{"formula": "tetragonal SnCuCr₄Se₈", "sg": "#119", "case": "Te atom occupying a Se lattice site (Te_Se) (next to 3 Cr and 1 Cu), 1-in-16 replacement", "xc": "DFT-r2SCAN", "density of states N(E) averaged over approximately EF ± 0.4 eV [states/eV per atom]": 0.206, "spin polarisation in the vicinity of the Fermi level [%]": 40.81, "net spin magnetization integrated over the cell [Bohr magnetons]": 24, "maximum atom-resolved spin moment [Bohr magnetons]": 3.141}
{"formula": "Ag₂Cu₃Al", "case": "(001) thin film, roughly 13 angstroms thick, using the ordered phase's crystallographic axes, outermost silver atoms replaced by platinum", "xc": "DFT-PBEsol", "density of states N(E) averaged over approximately EF ± 0.2 eV [states/eV per atom]": 0.374}
{"formula": "CrPd₂O₆", "case": "neutral antisite Cr on the Pd sublattice (Cr_Pd) in a sheet, calculated in a cell of 27 atoms", "xc": "DFT-HSE06", "remark": "doubtful", "ionization potential [eV]": 9.03}
{"formula": "ZrVSb", "case": "(100) film, about 8 Å thick (on the ordered crystal's own axes)", "xc": "DFT-HSE06", "computed band gap Eg [eV]": 0.00}
{"formula": "TiMo₂Al₂", "case": "(100) thin film, roughly 10 angstroms thick, using the ordered phase's crystallographic axes, outermost aluminum atoms replaced by platinum", "xc": "BEEF-vdW", "density of states N(E) averaged over approximately EF ± 0.2 eV [states/eV per atom]": 0.963}
{"formula": "tetragonal MgNiSi", "sg": "#129", "case": "Au atom occupying a Ni lattice site (Au_Ni), 1-in-8 replacement", "xc": "WC", "remark": "doubtful: it includes the strain energy of another functional's geometry", "substitution energy [eV]": 1.04}
{"formula": "monoclinic Ga₄Al₂N₃P₃", "sg": "#3", "case": "Si atom occupying a P lattice site (Si_P) (next to 4 Ga), 1-in-6 replacement", "xc": "DFT-HSE06", "remark": "doubtful: it includes the strain energy of another functional's geometry", "substitution energy [eV]": 2.38}
{"formula": "(100) monoclinic W₅Mo₇ surface", "sg": "#12", "case": "20.0-Å-thick slab", "xc": "HSE12", "computed band gap Eg [eV]": 0.00}